compound, symmetry, system, functional, remark, result
"surface Cl-transfer reaction Al(CH₃CH(CH₂)CH₃)2* + ZrCl₄* → Al(CH₃CH(CH₂)CH₃)2Cl* + ZrCl₃* on ZrAl₃(110) (D023 structure, Al-terminated)", -, -, rev-vdW-DF2, this method missed its lab check; further bonds break past the saddle, activation energy E_a (reference: reactants adsorbed separately) 1.05 eV
4H-SiC, P6₃mc, "Ga_Si-Sc_Si associate, in its lowest form at each charge", HSEsol, the spin is unsure; not checked against measurements, lowest eigenvalue of the elastic dipole tensor in charge state 0 (positive for lattice expansion) 12.1 eV; median of the three elastic dipole tensor eigenvalues for the defect with charge 0 (positive when the crystal tends to expand) 21.5 eV; largest principal value of the elastic dipole tensor in charge state 0 (positive for lattice expansion) 21.7 eV
"cleavage of H from cyclo[CH₂CH₂CH₂CH₂CH₂CH₂CH₂CH₂]*, yielding cyclo[CH₂CH₂CH₂CH₂CH₂CH₂CH₂CH]* and H*, on the (101) facet of Al/Cu-terminated θ-CuAl₂", -, -, r2SCAN+rVV10//rev-vdW-DF2, not checked against measurements, ΔE_rxn (species adsorbed separately) -0.06 eV
α-cristobalite SiO₂(101) with 4.9 NH₂ per nm², -, "etch step (*O)2SiF2 + HCl(g) → (*O)SiClF2 + *OH (HCl breaking the Si-O back bond; once the site has reacted with 1 HF), 1.63 nm² cell", r2SCAN+rVV10, "this method missed its lab check on barriers; the surface is metastable, as it has a lower form", ΔE_TS vs. isolated reactants 0.92 eV; reverse activation energy from an intermediate 0.64 eV
OH-terminated amorphous InGaZnO₄ (6.9 OH nm⁻²), -, "reaction OH* + EtOH → OEt* + H2O (surface group's replacement), 1.16 nm² cell", transition-state theory on HSE06-D3(BJ)//r2SCAN+rVV10, not checked against measurements; one patch of a glass that a learned potential made; the barrier may be largely the molecule's release from another site; the products lie above the transition state, "log10 surface reaction rate constant (s⁻¹, from the adsorbed state, 300 °C) 6.8; log10 surface reaction rate constant (s⁻¹, from the adsorbed state, 400 °C) 7.7"
fluorite CoSi₂ Σ9 (221)[11̄0] symmetric tilt grain boundary with Ti replacing Co, -, 2.36 solute atoms per nm², DFT-r2SCAN, the solute changed the boundary's structure, minimum Ti-Si distance 2.55 Å; minimum Ti-Co distance 2.76 Å; QTAIM (Bader) atomic charge of the Ti solute 1.36 e; dilation normal to the GB plane relative to the clean GB -0.11 Å
a free-standing (-111) film of 6 cation layers cut from monoclinic (P21/c) HfO2, -, "with 2 H2O taken up on each face, doped with 2 Gd for Hf and 1 O vacancy per 44 Å² cell, dopants in the middle layers", one-shot HSE06 on r2SCAN+rVV10 orbitals and geometries, not checked against measurements, "E_sol vs. Gd₂O₃ (bixbyite, consumed) and HfO₂ (monoclinic, released) 0.798 eV per Gd"
bare (0001) surface of θ-TaN ending in an Ta layer, -, "ordered monolayer of the carboxylic acid C11H5F17O2 (R-COOH → RCOO* + ½ H2, R = 1H,1H,2H,2H-perfluorodecyl), 3.36 molecules per nm², 1 per cell", BEEF-vdW on rev-vdW-DF2 geometries, "not checked against measurements; the uncoated surface has a lower, rebuilt form; a carboxylate has bent over, and binds through its carbon too", "ΔE_rxn per molecule (vs uncoated surface + gas, negative if favourable) -3.70 eV"
amorphous Al₂O₃ layer between (110)-oriented tungsten electrodes with an additional 6.2 oxygen atoms per square nanometre, -, Al atom (bonded to 4 O at 1.83 to 1.92 Å and 1 W at 3.22 Å; 2.0 Å from the defect's centre; 2.8 Å into the amorphous Al2O3 from the electrode's outer plane) at an O vacancy (1.4 Å outside the electrode's outer plane) in a stack, PBEsol ΔSCF on r2SCAN geometries, "atoms' shifts narrowly missed their lab check; one small model of the interface; the stack has a lower, rebuilt form; the shift's zero is unsure by a few tenths of an eV; the frozen core made Al's shifts 12% off in test molecules", Al 2p XPS peak shift toward higher binding energy relative to the mean line of defect-free a-Al₂O₃ at 3–5.5 Å from the metal -0.81 eV; initial-state Al 2p binding-energy shift with respect to the mean peak position 3–5.5 Å from the metal in amorphous Al₂O₃ without the defect -0.13 eV; final-state relaxation contribution to the Al 2p BE shift relative to the average for atoms 3 to 5.5 Å from the metal in pristine amorphous Al₂O₃ -0.68 eV
"hydroxylated monoclinic HfO2(-111), with 2.3 terminal OH and 2.3 bridging OH per nm²", -, "surface O atom (bonded to 3 Hf, and to Mo of the adsorbate; 1.2 Å below the adsorbate-free surface's top heavy atom) beside intact adsorbed Mo(NtBu)2(NMe2)2, coverage 0.57 per nm²", r2SCAN+rVV10, -, smallest bonded O–Hf distance 2.17 Å; d_max(O–Hf) 2.25 Å; surface–adsorbate O–Mo bond length 2.43 Å
F-43m AlP host with cadmium incorporated at 3.12% of the aluminum lattice positions (7.6×10²⁰ cm⁻³), -, "periodic array of neutral dopants, at the undoped r2SCAN lattice, no spin-orbit coupling", DFT-r2SCAN, "not checked against measurements; the mass is rough, as the band is strongly mixed", "relative band velocity at E_F (doped/undoped, with the dopant-array band-folding correction) 0.94"
reaction Ni(CH2CHCH2)(Cp)* → Ni(CH2CHCH)(Cp)* + H* on Ni/Si-terminated NiSi(111) precovered with 4.3 I per nm², -, 1.16 nm² cell, RPBE//rev-vdW-DF2, "the layer rearranges into a higher form than its reference, and a lower one may exist; any barrier to entering the layer is left out", transition-state energy relative to the gas-phase reactant 1.81 eV
"AlN(0001), with NH2 on three in four of the top Al atoms and NH3 on the rest, then modified (NH2 replaced by F: 1.0 per nm²)", -, "recoil ejection of AlF from the surface, kick along the outward normal to the group AlF as a whole, which has 3 Al-N bonds to the surface and whose Al lies 2.52 Å below the highest atom, 1.00 nm² cell at 0 K, one trajectory after a recoil of 15.69 eV, the departing fragment being the kicked atoms with any ligands that hung on them, less any that have broken away", r2SCAN molecular dynamics, "may be off, as the trajectory didn't conserve energy well", local magnetic moment of the ejected fragment (atomic spheres) at 6.7 fs 0.00 Bohr magnetons; local magnetic moment of the ejected fragment (atomic spheres) at 13.72 fs 0.00 Bohr magnetons; local magnetic moment of the ejected fragment (atomic spheres) at 21.63 fs 0.00 Bohr magnetons; local magnetic moment of the ejected fragment (atomic spheres) at 33.61 fs 0.00 Bohr magnetons; local magnetic moment of the ejected fragment (atomic spheres) at 48.61 fs 0.28 Bohr magnetons; local magnetic moment of the ejected fragment (atomic spheres) at 66.61 fs 0.24 Bohr magnetons
a-In–Ga–Zn–O with cation ratio In:Ga:Zn = 1:4:1, -, "Zn atom (bonded to 4 O; 2.38 Å from the defect) at interstitial H (charge +1; as a hydroxyl; nearest metals Zn at 2.4 Å, Ga at 2.5 Å, Ga at 2.5 Å, In at 2.7 Å and In at 2.8 Å)", HSE06 on r2SCAN geometries, such values missed their lab check; a learned potential made the glass, ⁶⁷Zn C_Q -15.4 MHz
ZrSiO4, I41/amd, "N on O's site, net spin 1 μB at charge +2 and 0 μB at charge +1, in a metastable form at charge +2", HISS + one-dimensional multiphonon theory with HSE06 coupling, "one charge is never the lowest (negative U); the same atoms are lower as another defect; from an extrapolated curve; such values missed their lab check badly, and real capture can be far faster", "direct multiphonon-emission cross section for valence-band hole capture at 300 K, q = +1 4.8e-18 cm²"
hexagonal La₂O₃, -, "Al_La-V_La associate, charge -3, atom: O with 1 Al at 1.79 Å and 2 La at 2.30 Å, 1.8 Å from the defect", HSE06 ΔSCF on r2SCAN geometries, such values missed their lab check, ΔE_B(O 1s) relative to the same site in the perfect lattice -0.28 eV; O 1s core-level binding energy shift relative to the average over O sites in the perfect crystal -0.14 eV
wet-chemical oxidation of SiGe by aqueous peracetic acid as modeled at the Si-H bond of the SiH(GeH₃)(OH)-H cluster, -, "3 further explicit waters, etchant at 1 mol/L, multistep oxidation", ωB97M-V/C-PCM//B3LYP-D4, this method missed its lab check; the change with temperature is unreliable, "log₁₀(k_TST/s⁻¹) per bond (80 °C, [etchant] = 1 M) -4.8"
elementary step *CH₃C(O)₂CHC(CH₃)O → *acac + *O over Pt(111), -, acac: acetylacetonate, harmonic transition-state theory on optB88-vdW//rev-vdW-DF2, the same calculation in rev-vdW-DF2 missed its lab check on barriers, "log10 of the rate constant of the forward reaction in s⁻¹ at 200 °C 6.4; log10 of the rate constant of the forward reaction in s⁻¹ at 300 °C 7.6; log10 of the rate constant of the forward reaction in s⁻¹ at 400 °C 8.5; log10 of the reverse rate coefficient in s⁻¹ per surface site at 300 °C, for unit coverages of the reacting species 5.2"
gaseous AlH2(vinyl), -, name: dihydrido(vinyl)aluminium, binary-encounter-Bethe (BEB) theory on G0W0 levels//ωB97X-D3(BJ), not checked against measurements, total electron-impact ionization cross section at 12 eV 0.440 Å²; total electron-impact ionization cross section at 15 eV 1.75 Å²; total electron-impact ionization cross section at 20 eV 4.10 Å²; total electron-impact ionization cross section at 30 eV 7.12 Å²; total electron-impact ionization cross section at 50 eV 9.13 Å²; total electron-impact ionization cross section at 70 eV 9.29 Å²
gallium vacancy in the vicinity of the interface between a pseudomorphic Al₀.₅Ga₀.₅N layer and GaN(0001), -, "3.6 Å into the GaN from interface 1, the Ga face, (0001), of GaN against Al0.5Ga0.5N, at a site bonded to 4 N", DFT-r2SCAN, one site in one model; a metastable level in HSE06; a broken-symmetry spin state; the same calculation in HSE06 missed its lab check, (+1/0) charge transition level above the VBM of GaN 0.05 eV
H-free amorphous silicon oxycarbide (9% C) with one extra Y atom, -, "charge 0, mean over cells' lowest sites", DFT-r2SCAN, this method missed its lab check; the glass is a bond-switching model, distance between Y and the closest atom 2.08 Å
PtSe₂ with a parallel MgCl₂ layer on top in AbC CaB stacking, -, "sites lettered from the bottom, anions in capitals, strained to a common lattice", optB86b-vdW, not checked against measurements, electrostatic potential difference (vacuum above minus vacuum below) 115.0 mV
the aqueous cleavage of the Si-Si bond of Si(SiH3)(OH)2-SiH3 (a cluster model of silicon) by HF with H3O⁺, -, "3 further explicit waters, etchant at 1 mol/L, its parts already together, associative path", ωB97M-V/C-PCM//B3LYP-D4, this method missed its lab check, ΔG of the reactant complex vs. separated reactants (25 °C) 14.8 kJ mol⁻¹
ferroelectric LiTaO3, R3c, Pb on Ta's site, DFT-HSE06, "spin-orbit coupling matters here, and is left out; the host's gap is unsure; not checked against measurements", (+3/-1) charge transition level above the VBM 1.24 eV; (+3/-1) charge transition level below the CBM 4.19 eV; (-1/-3) charge transition level above the VBM 3.84 eV; (-1/-3) charge transition level below the CBM 1.59 eV
outward diffusion of H at the Al/Ru-terminated RuAl(110) surface, -, "1.3 H atoms/nm², from its most stable site 2.15 to 4.3 Å deep to that up to 2.15 Å deep, no tunneling", rev-vdW-DF2 + harmonic transition-state theory, not checked against measurements, base-10 logarithm of the rate constant in s⁻¹ at 200 °C 11.1; base-10 logarithm of the rate constant in s⁻¹ at 300 °C 11.5; base-10 logarithm of the rate constant in s⁻¹ at 400 °C 11.8
Mo, Im-3m, "cleavage through a sheet of interstitial H in the (100) plane, 2.52 H per nm² or 1 per 4 primitive cells of the plane, neutral cell, cut between atomic planes 1.58 Å apart", r2SCAN+rVV10 on r2SCAN geometries, not checked against measurements; r2SCAN probably overstates the clean faces' magnetism, change in unrelaxed cleavage energy per H atom with respect to the pristine crystal -1.67 eV; maximum traction under rigid separation (estimated at the r2SCAN peak-traction opening) 41.7 GPa; relative change in cohesive strength vs. the pure crystal (estimated at the r2SCAN peak-stress separation) -6.6 %
Al3 Y1, P6₃/mmc, "random distribution of aluminum vacancies, 6.2 per 100 lattice sites, or 8% of the Al sites", r2SCAN on PBEsol geometries, -, density of states at the Fermi level 0.39 states/(eV atom)
subsurface interstitial F under the Si-terminated C49-TiSi2(021) surface, -, "axes a < c < b, the most weakly bound atom of an adsorbed layer of 9.8 F atoms/nm² (8 per cell), with the others left on the surface, most stable site up to 2.37 Å deep", RPBE on rescaled rev-vdW-DF2 geometries, "the same calculation in rev-vdW-DF2 missed its lab check on pure metals; the real surface would probably be partly covered by its own adatoms; a host atom moved far off its site; metastable, as a structure with a displaced host atom lies lower", ΔE vs. F(ads) 3.23 eV
m-ZrO₂, -, "Cl_O-Hᵢ associate, charge -1, spin 1/2, on the O site with 3 Zr at a mean 2.09 Å, about C1 symmetry, nucleus: Zr with 6 O at 2.12 to 2.30 Å and 1 Cl at 2.47 Å, with the most spin", r2SCAN on HSE06 geometries, not checked against measurements, C_Q(⁹¹Zr) -24.7 MHz
gas-phase abstraction reaction of GeCl₄ with GeH₃ to give GeCl₃ and GeH₃Cl, -, -, transition-state theory with Eckart tunneling on CCSD(T)//ωB97X-D3(BJ), "this method's rates of abstraction were about tenfold off measurements; its basis overbinds saddles with such heavy atoms, so the barrier is probably too low", log₁₀[k_∞(100 °C)/(cm³ molec⁻¹ s⁻¹)] -17.9; log₁₀[k_∞(200 °C)/(cm³ molec⁻¹ s⁻¹)] -16.7; log₁₀[k_∞(300 °C)/(cm³ molec⁻¹ s⁻¹)] -16.0; log₁₀[k_∞(400 °C)/(cm³ molec⁻¹ s⁻¹)] -15.4
diamond-cubic Ge, Fd3̄m, "point defect Pd_Ge, in its lowest form at each charge", DFT-HSE06, a charge isn't stable at this strain, "ΔE_f at -2% biaxial strain in the (001) plane, lowest-energy defect orientation, q = +1, E_F = E_VBM -94 meV; ΔE_f at +2% biaxial strain in the (001) plane, lowest-energy defect orientation, q = +1, E_F = E_VBM 87 meV; change in defect formation energy at -1% strain under uniaxial stress along [110] for charge state +1, most favorable orientation, Fermi level at the VBM 35 meV"
amorphous In-Ga oxide (In:Ga = 1:2), -, "In atom (bonded to 6 O at 2.05 to 2.51 Å), defect-free, quenched sample 3", LAK on r2SCAN geometries, "such values missed their lab check, which had only other elements; a learned potential made the glass", C_Q (e²qQ/h) of ¹¹⁵In 341 MHz